LAK on r2SCAN geometries gives a Ga atom (bonded to 4 O at 1.79 to 1.86 Å) in amorphous In-Ga-Zn oxide (In:Ga:Zn = 3:2:1) (defect-free, quenched sample 4) (remark: such values missed their lab check; a learned potential made the glass) a ⁷¹Ga C_Q of 11.3 MHz.